DFT results

| crystal | space group | theory | remark | ΔE_mix vs. Pbcn PbO2 and Pbcn PbS2 [meV per atom] |
|---|---|---|---|---|
| Pb4S7O | P1 | DFT (PBEsol) | doubtful: the cell and its end members may not have kept one structure | 4.001 |